Simulation summary

According to hybrid DFT (HSE06), the (010) surface of AgAuS2 [C2/m] (5.4 Å film) has a computed band gap Eg of 0.0 eV.
According to MVS, the (100) surface of BaFe2Se4 (barium iron selenide) [I4/m] (3.8 Å thick) has a net magnetization of 1.2 Bohr magnetons per atom.
At the DFT (r2SCAN) level, Ca2LaGa6 intermetallic [P6/mmm] shows a D(E) averaged from about 0.2 eV below to about 0.2 eV above EF of 0.376 states/eV per atom, a Voigt–Reuss–Hill shear modulus of 46.33 GPa, a Hill-averaged Young's modulus of 110.2 GPa, a C11 of 153.2 GPa, a C12 of 37.79 GPa and a C13 of 19.15 GPa.
According to DFT (r2SCAN), Au8Ag2InGa intermetallic [C2/m] has a formation enthalpy of -0.1 eV/atom.
At the HISS level, the (11-20) surface of Zr2GaC [R3m] (8.2 Å film) (remark: doubtful: it includes the strain energy of another functional's geometry) shows a surface formation energy of 2.1 J/m².
At the hybrid DFT (HSE06) level, Ge at the Al position (Ge(Al)) (site 2 of 2) in Al4 As7 Ga4 P1 [R3] (1 of 8 replaced) (remark: doubtful: a hybrid seldom loses a moment, so this one has probably kept a false state from its start) shows a total spin moment per cell of 0.000 μB and a largest atomic spin magnetic moment of 0.000 μB.
According to hybrid DFT (HSE06), Cs5CuSb2 (cesium copper antimonide) [R-3m] has a computed smallest direct gap of 1.872 eV.
According to r2SCAN+D3(BJ)-ATM, Zn at the Hf position (Zn(Hf)) in HfS3 (hafnium sulfide) [P2_1/m] (1 of 12 replaced) has a substitution energy of 5.9 eV.
According to DFT (LDA), Ga at the Cu position (Ga(Cu)) in Pt2CuAl intermetallic [P4/mmm] (1 of 8 replaced) has a D(E) averaged from about 0.4 eV below to about 0.4 eV above EF of 0.218 states/eV per atom.
According to hybrid DFT (HSE06), Zr2Ti2Fe2As3 (zirconium titanium iron arsenide) [Amm2] has a D(E) averaged from about 0.4 eV below to about 0.4 eV above EF of 0.513 states/eV per atom.
According to DFT (PBEsol), a neutral Ta vacancy defect (Vac(Ta)) (site 1 of 2) in Zr2Ta3C5 (zirconium tantalum carbide) [I4/mmm] (50-atom cell, μi = μi(pure element)) has an energy of formation of 5.3 eV.
According to DFT (LDA), the (110) surface of Pb2CdSeTe2 [C2/m] (4.2 Å film) has an electron affinity χ of 3.7 eV.
At the DFT (r2SCAN) level, BaCu2Si (barium copper silicide) [R-3m] shows a D(E) averaged from about 0.4 eV below to about 0.4 eV above EF of 0.406 states/eV per atom.
At the WC level, Al at the Mn position (Al(Mn)) in beta-MnO2 [P4_2/mnm] (1 of 8 replaced) shows a D(E) averaged from about 0.4 eV below to about 0.4 eV above EF of 0.293 states/eV per atom, a spin polarization ratio near the Fermi energy of 9.77 %, a total spin moment per cell of 2.591 μB and a largest atomic spin magnetic moment of 2.445 μB.
At the PBEsol+DMFT level, the (001) surface of Co8Cu intermetallic [I4/mmm] (3.5 Å thick) shows a largest screened d-shell local moment in the paramagnetic phase of 1.496 μB, a max. d-shell μ_inst of 1.825 μB and a quasiparticle mass enhancement 1/Z of 5.878.
At the HSE12s level, Ge at the Al position (Ge(Al)) (next to 6 Al and 6 Ti) in Ti2Al3 intermetallic [P4/m] (1 of 24 replaced) shows a D(E) averaged from about 0.4 eV below to about 0.4 eV above EF of 0.418 states/eV per atom.
According to hybrid DFT (HSE06), the (100) surface of V8Ir intermetallic [I4/mmm] (8.9 Å thick) has a D(E) averaged from about 0.2 eV below to about 0.2 eV above EF of 0.645 states/eV per atom.
At the hybrid DFT (HSE06) level, Cl1 Er1 O3 Se1 (010) [Pnma] (6.9 Å thick) shows an electron affinity χ of 2.8 eV.
At the DFT (LDA) level, the (100) surface of MoPt3 [I4/mmm] (7.7 Å film) (remark: doubtful: it includes the strain energy of another functional's geometry) shows a surface formation energy of 2.9 J/m².
At the PBEsol+DMFT level, MnCo2Al4 intermetallic [R-3m] shows a largest screened d-shell local moment in the paramagnetic phase of 2.671 μB and a max. d-shell μ_inst of 2.988 μB.
According to PET-OMAD-S (machine-learned potential), Ba4Mg4Ag4Al3Ga [R3m] has a formation enthalpy of -0.2 eV/atom.
According to DFT (r2SCAN), Ge substituting for Al (site 1 of 7) in MoAl4 [Cm] (1 in 24) has a D(E) averaged from about 0.4 eV below to about 0.4 eV above EF of 0.278 states/eV per atom.
At the vdW-DF3-opt1 level, the (100) surface of TaMo2Si6 (tantalum molybdenum silicide) [C2/m] (17.8 Å thick) shows a vacuum work function of 5.0 eV.
According to hybrid DFT (HSE06), a neutral Y vacancy defect (Vac(Y)) (site 3 of 3) in Y2Se3 (yttrium selenide) [C2/m] (30-site supercell) has a computed largest energy gap near the Fermi level of 1.135 eV, a computed electronic gap between occupied and empty levels of 0.937 eV, a total spin moment per cell of 1 μB and a largest atomic spin magnetic moment of 0.540 μB.